monoclinic HfO2(001) after amination, with bridge-bonded NH2 at 3.8 nm⁻² and bridge-bonded OH at 3.8 nm⁻², Si atom (bonded to 4 F, and to O of the surface) of intact adsorbed SiF4, areal coverage of 0.95 per square nanometer by r²SCAN+rVV10 (remark: the surface is metastable, as it has a lower form) => length of the shortest silicon–fluorine bond 1.59 Å, maximum Si–F bond length 1.81 Å, interatomic distance of the Si-O bond (adsorbate to substrate) 1.71 Å, z coordinate relative to the highest non-hydrogen atom of the slab without adsorbate 1.3 Å
second intermediate in the aqueous cleavage of the Si-O bond of Si(OH)3-OSi(OH)3 (a cluster model of SiO2) by water, 6 further explicit waters, in pure water, associative path; at this point: adduct by ωB97M-V/SMD//B3LYP-D4 => WBI of the Si–O bond to the leaving group 0.51, intrinsic atomic orbital (IAO) charge on the Si center 1.86 e, IAO atomic charge on the departing O atom -1.02 e
Si on Hf's site near the interface of monoclinic HfO2(001) on amorphous SiO2, 3.9 Å into the monoclinic HfO2 from interface 1, at a site bonded to 7 O, Fermi level at the VBM of monoclinic HfO2, against Si and hcp Hf by HISS (remark: one site in one model; includes a wider rearrangement of the stack; a hybrid's energy for a metal is a doubtful reference; not checked against measurements) => formation energy (q = +2) 0.17 eV, formation energy (q = +1) 2.41 eV
step Ni(c-CCHCHCHCH)(CH2CHCH2)(ad) → Ni(CH2CHCH2)(ad) + c-CCHCHCHCH(ad) at the Al/Ni-terminated (110) face of NiAl by harmonic transition-state theory on rev-vdW-DF2 (remark: this method missed its lab check on barriers; an adsorbate's ring lies on the surface, and has nearly left its metal) => log10(k_1/s⁻¹), forward step, T = 200 °C 6.2, log10(k_1/s⁻¹), forward step, T = 300 °C 7.5, log10(k_1/s⁻¹), forward step, T = 400 °C 8.4
reaction Ni(tmeda)Cl2* → Ni(tmeda)Cl* + Cl* on Ni/Si-terminated NiSi(111) precovered with 5.2 CH3 per nm², 1.54 nm² cell, tmeda: tetramethylethylenediamine by harmonic transition-state theory on rev-vdW-DF2 (remark: this method missed its lab check on clean surfaces' barriers; DFT didn't follow the whole path; may be too fast, as any rise to the separated fragments isn't counted) => log10(k_1/s⁻¹), forward step, T = 200 °C 2.5, log10(k_1/s⁻¹), forward step, T = 300 °C 4.3, log10(k_1/s⁻¹), forward step, T = 400 °C 5.6, log10 of the reactive sticking coefficient at 300 °C, neglecting site blocking by the layer -8.1
diamond-cubic Ge (Fd-3m), As on Ge's site next to C on Ge's site, net spin 1 μB at charge 0 and 0 μB at charge -1 by DFT (r2SCAN) (remark: the pair isn't bound at some charges; this method missed its lab check) => ε(−/0) − E_v 0.40 eV, E_c − ε(−/0) 0.05 eV
rhombohedral BaTiO3, N-on-O substitution by r²SCAN with HSE06 band edges (remark: the host's gap is unsure; this method missed its lab check) => ε(3+/4+) − E_v 1.08 eV, E_c − ε(3+/4+) 2.88 eV, ε(+/3+) − E_v 1.49 eV, E_c − ε(+/3+) 2.47 eV
clean hexagonal La2O3(0001) slab, ordered monolayer of the sulfonic acid C18H38O3S (R-SO3H → RSO3* + H*, R = octadecyl, H* on a surface anion), grafting density 2.99 molecules/nm², 2 per simulation cell by BEEF-vdW on rev-vdW-DF2 geometries (remark: this kind of calculation missed its lab check; such changes were mostly too negative; includes a rearrangement of the surface) => work function shift ΔΦ on coating (vacuum-level step, excluding band bending) -0.78 eV
Ge4Se3S (P-1), Be on Ge's site, an ordered alloy, on the 2i site with 1 S + 2 Se neighbours at a mean 2.53 Å, with the pure elements as reservoirs by r²SCAN+rVV10 with HSE06 band edges (remark: a lower state may be missing; not checked against measurements) => defect formation energy with E_F halfway between the VBM and CBM -0.67 eV, thermodynamically stable charge state at E_F = E_VBM + E_g/2 0.00 e
the product complex of the gas-phase protolysis InF3 + HBr → InBrF2 + HF, singlet by r²SCAN-D4//ωB97X-D3(BJ) (remark: not checked against measurements) => ΔH_298 with respect to the isolated reactants -141.5 kJ mol⁻¹
(2×1)-reconstructed Si0.5Ge0.5(100) surface with each dimer atom terminated by one fluorine atom, etch step F2(g) → F (on a further Si) + F (on the site's neighbour Ge and a further Ge), with the surface's Ge-Ge parted (the first reaction of F2 near the Si-Ge back bond of (*Ge)2(*GeF)SiF), at a site with one Si that starts bonded to F at 1.59, Ge at 2.38, Ge at 2.39 and Ge at 2.46 Å, 1.22 nm² cell by r²SCAN+rVV10 (remark: one random arrangement of the alloy; so low a frequency is only rough) => lower limit of the transition-state imaginary vibrational frequency 136 1/cm
Cu2O (Pn-3m), Zn–Cl defect pair (Zn_Cu–Cl_O), charge 0, atom: Zn with 1 O at 1.92 Å and 2 Cu at 2.36 to 2.37 Å, part of the defect by r²SCAN ΔSCF (remark: such values missed their lab check, which had only other elements; less sure, as charge may have moved towards the hole) => Zn 2p core-level shift with respect to Zn_Cu in the +1 charge state -1.21 eV, final-state contribution to the Zn 2p core-level shift relative to Zn on the Cu site in charge state +1 -0.12 eV
pristine amorphous Al2O3, etch step CF4(g) → CF3 (on 1 Al and 1 O) + F (on 1 Al) (CF4 breaking its C-F bond), supercell cross-section 1.11 nm² by RPBE//r²SCAN+rVV10 (remark: not checked against measurements; one patch of a glass that a learned potential made) => ΔE_ads prior to reaction (< 0 when bound) 0.11 eV, ΔE (separated reactants → product) -1.69 eV
organosilicate glass (SiCOH) with one methyl group to each Si (modelled as Si22C22O33H66), reaction Si-CH3 + HBr → Si-Br + CH4 of one molecule with one Si-CH3 bond, at one 1.85 Å bond picked for a low product, with the attacked Si bonded to 2 O and 2 C, and the leaving C to 3 H and 1 Si at angles of 111°, 111° and 112° to the bond by r²SCAN on r²SCAN+rVV10 geometries (remark: barely checked against measurements; the glass is a bond-switching model; probably about 0.2 eV too low, to judge by coupled cluster on molecules) => ΔE‡ (relative to the separated gas molecule and glass) 1.36 eV, energy barrier relative to the most stable pre-reaction complex at the bond 1.40 eV
As dangling bond (backed by three Ga) with added OH near the interface of HfO2 on GaAs(110), depth 1.1 Å in GaAs, interface 2 = lower (110) GaAs face meeting HfO2 by hybrid DFT (HSE06) (remark: one site in one model; one charge is only metastable; a lower structure may be missing; the passivant also bonds to other atoms; the passivant doesn't stay bonded at the defect; the defect moves or rebonds away from this site; its depth differs with its charge; this method missed its lab check) => E_t − E_v (0/-1), GaAs -0.32 eV
zircon-type ZrSiO4, vacancy–La defect pair (Va_O–La_Zr), global-minimum configuration found for each charge state by DD-r²SCAN (remark: not checked against measurements) => ΔV_rel (q = -1, E_F = E_V) 12.1 Å^3, trace of the relaxation volume tensor for q = -1, E_F at the CBM 7.8 Å^3, dE_f/dε_∥ ((001) biaxial strain, tension positive, charge state -1, E_F = E_VBM) -222 meV/%, minimum ∂E_form/∂ε over orientations, uniaxial tension along [100] with lateral relaxation, charge state -1, Fermi level at E_v -135 meV/%, upper limit over orientations of the formation energy vs. tensile strain slope, uniaxial stress along [100], charge -1, Fermi energy at the valence band edge -76 meV/%
the gas-phase dissociation AlMe2(CH2Ph) → AlMe2 + CH2Ph by CCSD(T)//ωB97X-D3(BJ) (remark: not checked against measurements) => D_0 3.10 eV
low-cristobalite SiO2(101) (single-silanol coverage: 4.9 nm⁻²), band of the skeletal bend at C bonded to O and Ru (mixed with the skeletal bend at Ru bonded to seven C and O; antisymmetric Ru-C stretch of C bonded to O and Ru; the 2nd highest in wavenumber of 3 such; one mode per cell) at the reacting site before the step O-Ru(C5H5)(CO)2* + H2O → O-Ru(OH)(CO)2* + CpH (earlier: RuCpEt(CO)2 binds at O-H and loses Et as C2H6), supercell cross-section 1.6 nm² by rev-vdW-DF2 (remark: such values missed their lab check in r2SCAN+rVV10) => harmonic vibrational wavenumber ν̃ 515 1/cm
Cl-modified Cu(100) (1.0 Cl nm⁻² added to the bare surface), recoil ejection of CuCl from the surface, recoil of 5.193 eV along the outward normal given to the entire CuCl group with the ligands it shares with neighbours, 8 Cu–Cu and 3 Cl–Cu surface bonds, Cu 1.67 Å beneath the top atom, cell area 1.01 nm², 0 K, one trajectory by r²SCAN molecular dynamics => Δz of CuCl at 16.71 fs 0.52 Å, Δz of CuCl at 34.89 fs 1.03 Å, Δz of CuCl at 54.19 fs 1.50 Å, Δz of CuCl at 80.81 fs 2.06 Å, Δz of CuCl at 107.09 fs 2.52 Å, Δz of CuCl at 142.27 fs 3.02 Å
CH3 adsorbed on Si-terminated MnP-type RhSi(011) (axes b < a < c) precovered with 4.4 CH2CHCH2 per nm², cell cross-section 1.58 nm^2 by rev-vdW-DF2 (remark: the layer rearranges into a higher form than its reference, and a lower one may exist) => shortest C–Si bond length between adsorbate and surface 1.91 Å, C-H bond length of the adsorbed species 1.10 Å
Ge(SiH3)3-H + H2O2 + HCl in water, oxidation at the Ge-H bond (cluster model of SiGe), 3 additional explicit water molecules, 1 M preassociated etchant, single-step oxidation by ωB97M-V/SMD//B3LYP-D4 (remark: this method missed its lab check; the change with temperature is unreliable; ωB97M-V's barriers for Ge and SiGe are far above those from measured etch rates) => Gibbs energy of activation at 80 °C taken as the largest increase from the reactants or any preceding minimum 134.4 kJ mol⁻¹, log10 of the Eyring rate constant per bond (s⁻¹) at 80 °C and 1 M preassociated etchant -7.0
amorphous InGaZnO4 with a low mass density of 5.53 g cm⁻³, Ga atom (bonded to 5 O; to 6 O without the defect; 3.87 Å from the defect) at an O vacancy with one H 2.7 Å away (charge -1; as H on metal; the missing O was bonded to 1 Ga and 2 Zn; the metals nearest to the vacant site are Ga at 1.4 Å, Zn at 1.8 Å, Ga at 2.9 Å, Zn at 3.4 Å and Ga at 3.7 Å) by DFT (r2SCAN) (remark: not checked against measurements; a learned potential made the glass; metals trap two of the electrons, and in HSE06 such forms are almost never as stable as charge +1; without the cell's charged background, about 0.2 eV higher per unit of positive charge; with the core hole its sign may differ) => initial-state Ga 1s core-level shift (CLS) from the mean Ga binding energy in the defect-free film -0.09 eV, change in the atom's initial-state Ga 1s binding energy on introducing the defect -0.13 eV
an S vacancy with added 2 H near the interface of amorphous HfO2 on monolayer WS2, 1.5 Å into the monolayer WS2 from interface 1 by HISS (remark: one site in one model; shallow levels aren't counted; the passivant doesn't stay bonded at the defect; its depth differs with its charge) => thermodynamically stable charge state for a Fermi energy at the VBM of single-layer WS2 2 e, stable defect charge at E_C − E_F = 0 in 1L WS2 0.00 e
N2O(ads) → NO(ads) + N(ads) on Ru(0001) with 2.9 nm⁻² of preadsorbed trimethylenemethane, 1.02 nm² cell, tmm: trimethylenemethane by harmonic transition-state theory on optB88-vdW//rev-vdW-DF2 (remark: the same calculation in rev-vdW-DF2 missed its lab check on clean surfaces' barriers) => log10(k_1/s⁻¹), forward step, T = 200 °C 11.0, log10(k_1/s⁻¹), forward step, T = 300 °C 11.3, log10(k_1/s⁻¹), forward step, T = 400 °C 11.6, 300 °C reverse rate constant per site at unit coverages, log10(k/s⁻¹) -6.1, log10 of the reactive sticking coefficient at 300 °C, neglecting site blocking by the layer 0.0
Σ5 symmetric tilt grain boundary in fcc Ir with boundary plane (210) and tilt axis [001], normal tension at 0 K, lateral dimensions held fixed, 30-site periodic bicrystal, 3.9 Å narrowest, boundaries 13 Å apart, 450 eV basis cutoff, strain taken against the clean bicrystal's length by DFT (r2SCAN) (remark: not fully relaxed) => radius of the largest cavity at a strain of 21%, from its centre to the nearest nucleus 3.1 Å, maximum lateral displacement between neighbouring atoms at 21% strain 2.3 Å
Si(100)-(2×1) slab with one NH2 at the same end of every dimer in a row and one H at the opposite end, Cl atom (bonded to Si; Cl-Si 2.11 Å; one of 3 alike) of intact adsorbed SiCl4, areal coverage of 0.85 per square nanometer by HSE06 ΔSCF on r²SCAN+rVV10 geometries (remark: not checked against measurements) => Cl 2p3/2 BE shift (reference: Cl attached to Si in SiCl4 vapor) -3.08 eV
ZnSnO3 with an amorphous structure, reaction Sn-O + NH3 → Sn-NH2 + H-O of one molecule with one Sn-O bond, for cleavage of an individual 1.96 Å Sn–O bond chosen for a low-lying transition state, target Sn bearing 5 O, departing O shared by 1 Sn and 2 Zn at 110° and 112° to that bond by r²SCAN on r²SCAN+rVV10 geometries (remark: not checked against measurements; a learned potential made the glass; other bonds change too; the search is unsure in glasses with a metal; includes a lasting rearrangement of the glass) => relative energy ΔE of the reactant complex (free gas + empty glass = 0) 0.82 eV
ordered Hf0.5Zr0.5O2 (Pc), Y–Al defect pair (Y_Hf–Al_Zr), polar orthorhombic phase, Hf and Zr in alternate (001) planes, charge 0, atom: O with 1 O at 1.51 Å, 1 Al at 2.08 Å, 1 Zr at 2.18 Å and 1 Y at 2.39 Å, 2.1 Å from the defect by DFT (r2SCAN) => ground-state partial charge on oxygen from Bader analysis -0.82 e, Bader charge difference Δq of O (defective minus pristine crystal) 0.50 e
As on In's site near the interface of HfO2 on In-terminated InAs(001), 3.5 Å into the InAs from interface 2, the lower cation-terminated (001) face of InAs against HfO2, at a site bonded to 4 As, Fermi level at the VBM of InAs, against grey As and tetragonal In by HISS (remark: one site in one model; a hybrid's energy for a metal is a doubtful reference; not checked against measurements) => formation energy (q = +2) 1.07 eV, formation energy (q = +1) 1.77 eV, formation energy (q = 0) 2.37 eV
protolytic elimination of CH4 from Si(CH3)4 + HI to form SiI(CH3)3 in the gas phase by transition-state theory with Eckart tunneling on PBE0-D3(BJ)//ωB97X-D3(BJ) (remark: the same calculation in ωB97M-V missed its lab check on rates) => common logarithm of the high-pressure limiting rate coefficient in cm³ molecule⁻¹ s⁻¹ at 100 °C -30.1, common logarithm of the high-pressure limiting rate coefficient in cm³ molecule⁻¹ s⁻¹ at 200 °C -26.4, common logarithm of the high-pressure limiting rate coefficient in cm³ molecule⁻¹ s⁻¹ at 300 °C -24.0, common logarithm of the high-pressure limiting rate coefficient in cm³ molecule⁻¹ s⁻¹ at 400 °C -22.3
Si2N2O (Cmc2_1), Sc-on-Si substitution, global-minimum configuration found for each charge state by hybrid DFT (HSE06) (remark: the supercell may bias an open shell's anisotropy; not checked against measurements) => Fermi level above E_V at which the stable charge state changes between +1 and 0, for a hydrostatic volume change of -1.5% 0.112 eV, Fermi level above E_V at which the stable charge state changes between +1 and 0, for a hydrostatic volume change of +1.5% 0.050 eV, thermodynamic transition level ε(+1/0) relative to the valence band maximum under -2% biaxial strain in the (001) plane 0.195 eV, thermodynamic transition level ε(+1/0) relative to the valence band maximum under +2% biaxial strain in the (001) plane 0.033 eV, thermodynamic transition level ε(+1/0) relative to the valence band maximum, uniaxial stress along [100] giving -1% strain 0.097 eV, thermodynamic transition level ε(+1/0) relative to the valence band maximum, uniaxial stress along [100] giving +1% strain 0.058 eV
β phase of the c(4×4) reconstruction of clean AlAs(001), reaction SiH4(g) → SiH3* + H* (dissociative adsorption) at the two atoms of one dimer (bare As and bare As), the block's centre dimer, cell area 1.28 nm² by transition-state theory on rev-vdW-DF2//r²SCAN+rVV10 (remark: r2SCAN+rVV10 missed its lab check on barriers) => log10 of the gas-surface reaction rate per available site (s⁻¹) at a reactant partial pressure of 1 Torr and 400 °C -6.7, log10 of the gas-surface reaction rate per available site (s⁻¹) at a reactant partial pressure of 1 Torr and 550 °C -4.8, log10 of the gas-surface reaction rate per available site (s⁻¹) at a reactant partial pressure of 1 Torr and 700 °C -3.5